Q: What does PET-OMat-S (machine-learned potential) give for CuPt2NiAl4 in Cmmm (remark: doubtful: it relaxed to a cell whose proportions differ from the given one's by over 8%)?
A: The Voigt–Reuss–Hill shear modulus is 33.36 GPa, the VRH Young's modulus is 93.11 GPa, the Voigt-Reuss-Hill Poisson ratio ν<sub>VRH</sub> is 0.396, the polycrystalline longitudinal sound velocity is 4.540 km s⁻¹, the isotropic aggregate V<sub>S</sub> is 1.887 km s⁻¹ and the Debye temperature Θ<sub>D</sub> from the average sound velocity is 265.3 K.

Q: What does DFT-PBEsol give for Sr2LuSbO6 in C2/m?
A: The Voigt–Reuss–Hill shear modulus is 72.01 GPa, the VRH Young's modulus is 185.7 GPa, the Voigt-Reuss-Hill Poisson ratio ν<sub>VRH</sub> is 0.289, the polycrystalline longitudinal sound velocity is 5.925 km s⁻¹ and the isotropic aggregate V<sub>S</sub> is 3.227 km s⁻¹.